Ca₃Lu₄O₉ (R3) | DFT-HSE06 | calculated widest band gap in the vicinity of the Fermi level: 5.354 eV | calculated energy separation between the highest filled and lowest empty states: 5.354 eV
Ti₂MnTe₆ (P3̄m1), neutral Mn_Ti defect, vs. pure elements, 36 atoms/cell | r2SCAN+rVV10 | formation enthalpy: 1.4 eV
Sr₃Al₂Ge₂, (010) slab, approx. thickness 7 Å, Sn instead of the outermost Al | AM05 | electronic DOS in a window of about ±0.2 eV centered on the Fermi energy: 0.720 states/eV per atom
YNi₄Sb₂ (P4₂/mnm), (1 0 0) surface plane, 7.4 Å thick layer | DFT-HSE06 (remark: doubtful: it includes the strain energy of another functional's geometry) | γ_surf: 1.4 J m-2
Sc₅RuPd₄ (P4/mmm) | r2SCAN+D3(BJ) | electronic DOS in a window of about ±0.4 eV centered on the Fermi energy: 0.528 states/eV per atom
Zr₄NbC₄ (I4/m) | DFT-r2SCAN | calculated band gap: 0.0 eV
ScTi₂N₃ (Immm), (0 1 0) surface plane, 4.3 Å thick layer | DFT-r2SCAN | mean nearest-neighbour distance: 2.077 Å | film thickness (nucleus to nucleus): 2.332 Å | shortest interatomic distance: 2.036 Å
Y₆PtIn₂ (P6̄2m) | DFT-r2SCAN | unit-cell parameter a: 8.674 Å | length of lattice vector c: 3.902 Å
Ni₅Cu (P4/mmm), (1 0 1) surface plane, 7.2 Å thick layer | DFT-PBEsol | γ_surf: 2.5 J m-2
PtPd₂Te₄Se₂ (Cm), Cl_Se defect (next to 3 Pd), on 1 of 6 sublattice sites | DFT (LDA) (remark: doubtful: the average over energy may be far from the value at the Fermi level itself, and can even change the other way) | electronic DOS in a window of about ±0.4 eV centered on the Fermi energy: 0.418 states/eV per atom
V2Ru3Ge2 (R3m), (11-20) surface, 8.3 Å film | DFT-r2SCAN | γ_surf: 2.3 J m-2
RhTeBr (C2/m), 2D sheet, layer count 2 | TASK | hole effective mass mh* harmonically averaged over directions: 2.939 m_0
NaAg₂SbBr₆ (R3), neutral Cuᵢ defect, vs. pure elements, 30 atoms/cell | DFT-HSE06 (remark: doubtful: it includes the strain energy of another functional's geometry) | formation enthalpy: 1.3 eV
Ag₇In₆ (R3̄m), neutral V_In defect (8-fold site), 26 atoms per supercell | r2SCAN+SOC | electronic DOS in a window of about ±0.4 eV centered on the Fermi energy: 0.340 states/eV per atom
Fe₂Pt (I4₁/amd), (0 0 1) surface plane, 11.3 Å thick layer | MACE-MPA-0 (machine-learned potential) | γ_surf: 1.8 J m-2
Ga₄N₂AsSb (P4̄m2) | rev-vdW-DF2 (remark: doubtful) | electronic DOS in a window of about ±0.4 eV centered on the Fermi energy: 0.202 states/eV per atom
Ti₄CuGa₅ (P4/m), (1 1 0) surface plane, 13.1 Å thick layer | optB88-vdW (remark: doubtful: it includes the strain energy of another functional's geometry) | γ_surf: 2.0 J m-2
CaY₂Pd (P4/mmm) | DFT-PBEsol | atomic volume: 28 A^3/atom
SnGe₄Si (I4̄m2) | PET-OMat-S (machine-learned potential) | heat of formation: 0.1 eV atom⁻¹
Sc₃TiNiPd₃ (C2/c) | PET-OMat-S (machine-learned potential) | atomic volume: 17 A^3/atom
Pd₄Ni₅ (I4/mmm), (1 0 0) surface plane, 7.8 Å thick layer | DFT-HSE06 (remark: doubtful) | WF: 4.3 eV
FeTi2Si2 (P4/mbm) | r2SCAN+rVV10 | electronic DOS in a window of about ±0.2 eV centered on the Fermi energy: 0.439 states/eV per atom | spin polarisation in the vicinity of the Fermi level: -19.14 % | maximum site-projected spin moment: 2.275 μ_B
WCo (R3̄m), (101̄0) surface plane, 4.6 Å thick layer | DFT-PBEsol | electronic DOS in a window of about ±0.2 eV centered on the Fermi energy: 1.100 states/eV per atom | spin polarisation in the vicinity of the Fermi level: -6.15 % | maximum site-projected spin moment: 0.526 μ_B
Cu7Zn2Ga2 (Imm2), (010) surface, 16.2 Å film | DFT-r2SCAN | calculated band gap: 0.0 eV
Mg₂Zn₃S₃Te₂ (R3m) | DFT-r2SCAN | hole effective mass mh* harmonically averaged over directions: 0.333 m_0
monoclinic CsSnCl₃ (P2₁/c), (0 0 1) surface plane, 15.3 Å thick layer | PET-MAD-S 1.6+D3(BJ) (machine-learned potential) | γ_surf: 0.1 J m-2
YNbN₂ (P6₃/mmc) | MS1 (remark: doubtful: it includes the strain energy of another functional's geometry) | heat of formation: -1.5 eV atom⁻¹
Ag2CO3 (P21/m), Fe substituting for Ag, 1 in 12 | DFT-PBEsol | unit-cell parameter a: 3.149 Å | b: 9.608 Å | length of lattice vector c: 4.888 Å | ⟨dNN⟩ (dopant site, 3-fold coordination): 2.024 Å | ΔV_atom/V_atom: -0.849 %
ordered MgS₀.₂₅Te₀.₇₅ (Pmm2), neutral Te_S defect, vs. pure elements, 32 atoms/cell | MACE-MPA-0 (machine-learned potential) | formation enthalpy: 0.9 eV
CdHg₃S₂Te₂ (R3m), (112̄0) surface plane, 6.6 Å thick layer | DFT-HSE06 (remark: doubtful: it includes the strain energy of another functional's geometry) | γ_surf: 0.2 J m-2
Hf₂ZrIrAu₂Al₃ (Amm2), neutral V_Zr defect, 36 atoms per supercell | DFT-r2SCAN | avg. 1NN radial relaxation around the defect (+ outward, − inward): -0.023 Å | displacement d_max of the most displaced host atom: 0.100 Å
Ta₈Ru (I4/mmm), (1 1 0) surface plane, 20.7 Å thick layer | MACE-MPA-0 (machine-learned potential) | γ_surf: 2.5 J m-2